Calculated properties

With RPBE, we obtain for Mn_1 on Al(111) (adsorbed without reacting with the surface) (remark: the same calculation in r2SCAN+rVV10 missed its lab check) a binding energy relative to the free atom (positive = bound) of 1.85 eV.